orthorhombic Si2Ge3C (space group No. 44), +1% isotropic strain within the (001) plane by HSE06 hybrid DFT (remark: doubtful) => computed Eg (direct) 0.616 eV
orthorhombic Al2TaNbO8 (space group No. 71) by SevenNet-l3i5 (machine-learned potential) => ΔHf -2.77 eV/atom